Computed values

- In-Zn-O in the amorphous phase (In:Zn at. ratio 1:1), Zn atom (bonded to 4 O; 2.67 Å from the defect) at interstitial H (charge -1; as a hydroxyl; nearest metals In at 2.6 Å, In at 2.6 Å, Zn at 2.7 Å, In at 2.7 Å and In at 2.9 Å): HSE06 on r2SCAN geometries (remark: such values missed their lab check; a learned potential made the glass; it may ionize in a larger cell; metals trap two of the electrons, and in HSE06 such forms are almost never as stable as charge +1) nuclear quadrupole coupling constant C_Q of ⁶⁷Zn 23.9 MHz
- first intermediate in the aqueous oxidation of the Ge-Si bond of Ge(SiH3)(OH)2-SiH3 (a cluster model of SiGe) by HO2⁻, 1 further explicit water, etchant at 1 mol/L, multistep oxidation; at this point: with the bond whole: ωB97M-V/SMD//B3LYP-D4 Ge-Si Wiberg bond order (bond to the leaving group) 0.55, intrinsic atomic orbital (IAO) charge on the Ge center 0.60 e, leaving Si atom charge (IAO) 0.78 e
- alpha-quartz SiO2 (P3221), Bi on Si's site: HSE06 (remark: a charge may not be stable; a further charge may be stable; this method missed its lab check) lower limit of the stable charge states -3 e
- PCl3 adsorbed on bare Ir(111), coverage 0.98 per nm², intact: vdW-DF2 (remark: at best metastable, as a reacted form is lower in r2SCAN+rVV10) shortest adsorbate–surface P–Ir distance 2.22 Å
- ionizing collision of an electron with a free WSF2 molecule producing WSF + F⁺ + 2e: CCSD(T)//ωB97X-D3(BJ) (remark: not checked against measurements) 0 K thermochemical limit for the reaction 23.38 eV
- Ti-site-substituted SrTiO3 in the perovskite structure (1 Zr per 4 f.u.), (001) film at -2% biaxial strain, space group P4: r2SCAN+rVV10 (remark: not checked against measurements; for one orientation of the dopants) Δr_max(O) from the ideal site 0.44 Å
- freestanding (011)-oriented Hf0.5Zr0.5O2 thin film 12 cation layers thick, cut from the ferroelectric orthorhombic Pca2_1 phase, polar axis c, Hf and Zr in alternate planes, 1×2 cell, with 1 × (O²⁻ added on the positive face and O²⁻ taken off on the negative face) per 75 Å² cell: r2SCAN+rVV10 (remark: not checked against measurements; the k-mesh can miss a band edge) ionization potential E_vac − E_VBM at the positively polarized surface 5.81 eV, ionization potential of the negatively polarized surface 5.81 eV, EA of the positively polarized surface 2.33 eV, E_vac − E_CBM at the negative polar face 2.33 eV, calculated Eg (counting any surface states) 3.48 eV
- homogeneous gas reaction MoO2F2 + SiF2 → MoO2(SiF3)F (bond insertion): PBE0-D3(BJ)//ωB97X-D3(BJ) (remark: the same calculation in ωB97M-V missed its lab check on transition metals' reaction enthalpies; a species has a lower, rearranged form) ΔrH(298 K) -163.2 kJ/mol
- alpha-Al2O3 (R-3c, rhombohedral), Sr atom occupying an Al lattice site, charge -1, Sr relaxed off the site, no free-carrier scattering, 1e20 defects/cm³, 300 K, relaxation-time approximation: r2SCAN + T-matrix and Boltzmann transport (remark: this method missed its lab check on dopants that give free carriers; the defect's scattering is probably a little low) frequency at which the cumulative κL reaches 50% of its total 4.4 THz, phonon mean free path (MFP) at which cumulative κ reaches 50% of the total 42 nm
- wurtzite ZnO (P63mc), Ag on Zn's site, charge 0, spin 1/2, about C3v symmetry, nucleus: Zn with 4 O at 1.95 to 1.98 Å, 3.23 Å from the atom with the most spin, mean of 3 alike: PBEsol on HSE06 geometries (remark: the isotropic part lacks core polarization) isotropic part of the zinc-67 hyperfine coupling -2.94 MHz, ⁶⁷Zn anisotropic hyperfine constant b (A∥ = a + 2b) 1.05 MHz
- clean RuAl(110) surface, C atom (bonded to 3 H and Pt, and to Ru of the surface) of intact adsorbed Pt(MeCp)Me3, coverage 1.00 per nm²: RPBE ΔSCF on r2SCAN+rVV10 geometries (remark: not checked against measurements; partly dissociated, with a bond stretched by over 18%; at best metastable, as a reacted form is lower) C 1s core-electron binding energy shift ΔCEBE relative to C with 3 H and Pt as bonded neighbours in Pt(MeCp)Me3 vapour, after adding the work function of the surface without the adsorbate -0.85 eV
- α-Ge, substitutional Sn dopant paired with H at an interstitial site, net spin 0 μB at charge +1 and 1 μB at charge 0, in a metastable form at charge 0: HISS (remark: one charge is never the lowest (negative U); the pair isn't bound at some charges; from an extrapolated curve; such barriers missed their lab check, and real ones can be far lower) classical e⁻ capture barrier (CCD curve crossing, q_initial = +1) 0.04 eV, non-radiative electron-capture barrier by Marcus theory, starting from charge state +1 0.03 eV